Within scalar-relativistic LDA, an isolated pair of neutral V and Hg atoms (lowest electronic state found, head-on collision, by centre-of-mass energy) (remark: not checked against measurements) is found to have a distance of closest approach (at 1 eV) of 2.067 Å, a distance of closest approach (at 3 eV) of 1.906 Å, a distance of closest approach (at 10 eV) of 1.662 Å, a distance of closest approach (at 30 eV) of 1.406 Å, a distance of closest approach (at 100 eV) of 1.117 Å and a distance of closest approach (at 300 eV) of 0.875 Å. Within scalar-relativistic r²SCAN, a two-atom system of uncharged Se and Bi in free space (head-on approach along the lowest potential curve found, at the stated c.m. energy) (remark: not checked against measurements; lacks spin-orbit coupling, which matters here) is found to have a distance of closest approach (at 1 eV) of 1.947 Å, a distance of closest approach (at 3 eV) of 1.873 Å, a distance of closest approach (at 10 eV) of 1.713 Å, a distance of closest approach (at 30 eV) of 1.494 Å and a distance of closest approach (at 100 eV) of 1.210 Å. a two-atom system of uncharged N and Tc in free space (head-on approach along the lowest potential curve found, at the stated c.m. energy) was studied in scalar-relativistic ωB97M-V (remark: not checked against measurements), where its distance of closest approach (at 1 eV) equals 1.254 Å, its distance of closest approach (at 3 eV) equals 1.218 Å, its distance of closest approach (at 10 eV) equals 1.129 Å, its distance of closest approach (at 30 eV) equals 0.994 Å, its distance of closest approach (at 100 eV) equals 0.809 Å and its distance of closest approach (at 300 eV) equals 0.627 Å. Within scalar-relativistic Hartree-Fock, a two-atom system of uncharged Cd and I in free space (head-on approach along the lowest potential curve found, at the stated c.m. energy) (remark: not checked against measurements) is found to have a distance of closest approach (at 1000 eV) of 0.733 Å and a distance of closest approach (at 3000 eV) of 0.528 Å. a two-atom system of uncharged Mg and Te in free space (head-on approach along the lowest potential curve found, at the stated c.m. energy) was studied in scalar-relativistic CCSD(T) (remark: not checked against measurements; the basis may hold a barely bound electron too tightly), where its distance of closest approach (at 3000 eV) equals 0.3572 Å. Within scalar-relativistic MP2, a two-atom system of uncharged Ar and Y in free space (head-on approach along the lowest potential curve found, at the stated c.m. energy) (remark: not checked against measurements) is found to have a distance of closest approach (at 1 eV) of 2.426 Å, a distance of closest approach (at 3 eV) of 2.089 Å, a distance of closest approach (at 10 eV) of 1.738 Å, a distance of closest approach (at 30 eV) of 1.420 Å, a distance of closest approach (at 100 eV) of 1.083 Å and a distance of closest approach (at 300 eV) of 0.810 Å. Within scalar-relativistic LDA, a two-atom system of uncharged Ar and Xe in free space (head-on approach along the lowest potential curve found, at the stated c.m. energy) (remark: the same calculation in r2SCAN missed its lab check on noble gases' repulsion below 80 eV) is found to have a distance of closest approach (at 1000 eV) of 0.599 Å and a distance of closest approach (at 3000 eV) of 0.4057 Å. Within scalar-relativistic r²SCAN, a two-atom system of uncharged Ar and Nb in free space (head-on approach along the lowest potential curve found, at the stated c.m. energy) (remark: not checked against measurements) is found to have a distance of closest approach (at 1 eV) of 2.161 Å, a distance of closest approach (at 3 eV) of 1.939 Å, a distance of closest approach (at 10 eV) of 1.658 Å, a distance of closest approach (at 30 eV) of 1.373 Å, a distance of closest approach (at 100 eV) of 1.061 Å and a distance of closest approach (at 300 eV) of 0.807 Å. Within scalar-relativistic PBE0, a homonuclear pair of neutral fluorine atoms in isolation (head-on approach along the lowest potential curve found, at the stated c.m. energy) (remark: not checked against measurements) is found to have a distance of closest approach (at 1000 eV) of 0.2802 Å and a distance of closest approach (at 3000 eV) of 0.1561 Å. a two-atom system of uncharged F and Kr in free space (head-on approach along the lowest potential curve found, at the stated c.m. energy) was studied in scalar-relativistic PBE0 (remark: not checked against measurements), where its distance of closest approach (at 1 eV) equals 1.815 Å, its distance of closest approach (at 3 eV) equals 1.611 Å, its distance of closest approach (at 10 eV) equals 1.344 Å, its distance of closest approach (at 30 eV) equals 1.099 Å, its distance of closest approach (at 100 eV) equals 0.861 Å and its distance of closest approach (at 300 eV) equals 0.653 Å. Within scalar-relativistic MP2, an isolated pair of neutral V and Y atoms (lowest electronic state found, head-on collision, by centre-of-mass energy) (remark: not checked against measurements; less sure, as one determinant describes the pair poorly; far from CCSD(T), as second order isn't enough) is found to have a distance of closest approach (at 1 eV) of 1.653 Å. an isolated pair of neutral Zr and Sn atoms (lowest electronic state found, head-on collision, by centre-of-mass energy) was studied in scalar-relativistic r²SCAN (remark: not checked against measurements), where its distance of closest approach (at 300 eV) equals 0.943 Å, its distance of closest approach (at 1000 eV) equals 0.698 Å and its distance of closest approach (at 3000 eV) equals 0.4937 Å. an isolated pair of neutral Al and Ru atoms (lowest electronic state found, head-on collision, by centre-of-mass energy) was studied in scalar-relativistic r²SCAN (remark: not checked against measurements), where its distance of closest approach (at 1 eV) equals 1.701 Å, its distance of closest approach (at 3 eV) equals 1.619 Å, its distance of closest approach (at 10 eV) equals 1.452 Å, its distance of closest approach (at 30 eV) equals 1.243 Å, its distance of closest approach (at 100 eV) equals 0.988 Å and its distance of closest approach (at 300 eV) equals 0.748 Å. a two-atom system of uncharged Sc and Os in free space (head-on approach along the lowest potential curve found, at the stated c.m. energy) was studied in scalar-relativistic LDA (remark: not checked against measurements), where its distance of closest approach (at 300 eV) equals 0.838 Å, its distance of closest approach (at 1000 eV) equals 0.622 Å and its distance of closest approach (at 3000 eV) equals 0.4442 Å. Within scalar-relativistic MP2, a two-atom system of uncharged Tc and Tl in free space (head-on approach along the lowest potential curve found, at the stated c.m. energy) (remark: not checked against measurements; lacks spin-orbit coupling, which matters here) is found to have a distance of closest approach (at 1 eV) of 2.195 Å, a distance of closest approach (at 3 eV) of 2.029 Å, a distance of closest approach (at 10 eV) of 1.785 Å, a distance of closest approach (at 30 eV) of 1.538 Å and a distance of closest approach (at 100 eV) of 1.245 Å. a two-atom system of uncharged Ga and Ba in free space (head-on approach along the lowest potential curve found, at the stated c.m. energy) was studied in scalar-relativistic Hartree-Fock (remark: not checked against measurements), where its distance of closest approach (at 1 eV) equals 2.450 Å, its distance of closest approach (at 3 eV) equals 2.207 Å, its distance of closest approach (at 10 eV) equals 1.851 Å, its distance of closest approach (at 30 eV) equals 1.512 Å, its distance of closest approach (at 100 eV) equals 1.170 Å and its distance of closest approach (at 300 eV) equals 0.904 Å.